DFT results

| Crystal | Symmetry | System | Functional | Remark | Result | experimental value |
|---|---|---|---|---|---|---|
| Zr₂N₂Se | P6₃/mmc, No. 194 | under biaxial strain of -0.5% in the (0001) plane | GGA-PBEsol | - | atomic volume 14.9 Å^3/atom | - |
| Ga₇NAs₆ | R3m, No. 160 | - | PET-OMat-S (machine-learned potential) | - | atomic volume 22.1 Å^3/atom | - |
| La₂Ag₂O₅ | C2/m, No. 12 | under biaxial strain of -4.5% in the (100) plane | optB88-vdW | - | D(E) averaged from about 0.2 eV below to about 0.2 eV above E_F 0.300 states/eV per atom | - |
| SrV2PdSe8 | P-3 | - | GGA-PBEsol | - | calculated lowest direct bandgap 0.373 eV | - |
| MnRh₂Al₃ | P4/mmm, No. 123 | - | AM05 | - | D(E) averaged from about 0.2 eV below to about 0.2 eV above E_F 0.485 states/eV per atom; spin polarisation of the electronic states near the Fermi level -64.47 %; max. atomic spin moment m_s 1.675 μ_B | - |
| In3AlAs2P2 | Pmm2 | - | HSE | - | maximum zone-centre vibrational frequency of the computational cell 398.2 cm^-1; ΔH_mix relative to In₃AlP₄ (Pmm2) and In₃AlAs₄ (Pmm2) 5.058 meV per atom | - |
| SrMg₅Pd₂ | Immm, No. 71 | - | r2SCAN+D3(BJ) | - | D(E) averaged from about 0.4 eV below to about 0.4 eV above E_F 0.451 states/eV per atom | - |
| Ta₄MnCo | I422, No. 97 | - | PET-OMat-S (machine-learned potential) | - | B_0 207 GPa | - |
| Sc2Se3 | C2/m | - | LDA | - | relative total energy (R3̄ phase taken as zero) -24.86 meV per atom | - |
| Bi₂AsS | R3̄m, No. 166 | - | PET-MAD-S 1.6 (machine-learned potential) | doubtful: it relaxed to a cell whose proportions differ from the given one's by over 8% | C44 34.20 GPa; Voigt-Reuss-Hill Poisson ratio ν_VRH 0.346; polycrystalline longitudinal elastic wave velocity v_l 3.356 km/s; aggregate shear-wave velocity V_S 1.629 km/s; Debye characteristic temperature from elastic data 183.1 K | - |
| Ba2ZrNbO6 | Fm-3m | - | PET-OMAD-S (machine-learned potential) | - | B_0 166 GPa | - |
| Ta₂MoPt | Fm3̄m, No. 225 | - | TM | - | calculated band gap 0.00 eV | - |
| Ba6Sr2MgCa3 | Imm2 | +0.75% uniaxial strain along [100] | GGA-PBEsol | without LO-TO splitting | highest optical phonon frequency at Γ 129 cm^-1 | - |
| PtSeO4 | I-4 | - | MACE-MPA-0 (machine-learned potential) | - | ΔE_f -0.52 eV/atom | - |
| CaF2-type PtAl₂ | - | - | HSE12s | - | D(E) averaged from about 0.2 eV below to about 0.2 eV above E_F 0.337 states/eV per atom; mean Fermi speed 11.70 10⁵ m/s | - |
| Mn2InP2 | Cmmm | on the lattice of Mn2InB2 | PET-OMat-S (machine-learned potential) | - | frequency of the lowest Γ-point optical mode (negative values denote imaginary frequencies) -171.7 cm^-1 | - |
| SrPdAuSi₂ | I4̄m2, No. 119 | +1.2% uniaxial deformation along [110] | MACE-MPA-0 (machine-learned potential) | - | E_strain 0.555 meV per atom; uniaxial stress σ (positive in tension) 0.755 GPa | - |
| TaRu₅ | P4/mmm, No. 123 | in the TaCu₅ lattice | r²SCAN | - | mean nearest-neighbour distance 2.541 angstrom; mean distance between the ruthenium site and the 12 closest atoms 2.611 angstrom | - |
| InAl₄Sb₅ | I4̄, No. 82 | - | LDA | - | calculated band gap 1.10 eV | - |
| Rb2Na2SeTe | P4mm | - | PET-OMat-S (machine-learned potential) | - | atomic volume 35.3 Å^3/atom | - |
| rocksalt TaO | - | - | GGA-PBEsol | - | D(E) averaged from about 0.2 eV below to about 0.2 eV above E_F 0.648 states/eV per atom; mean Fermi speed 8.076 10⁵ m/s | - |
| Pd₃In | Pm3̄m, No. 221 | - | LDA+SOC | - | D(E) averaged from about 0.2 eV below to about 0.2 eV above E_F 0.828 states/eV per atom | - |
| ZnS | P3m1, No. 156 | under biaxial strain of +1% in the (112̄0) plane | HSE | - | calculated band gap 3.31 eV | unstrained ZnS (phase not stated): band gap 3.6 eV (300 K) |
| InGa3P2Sb2 | P-4m2 | - | r²SCAN | without LO-TO splitting | highest optical phonon frequency at Γ 333 cm^-1 | - |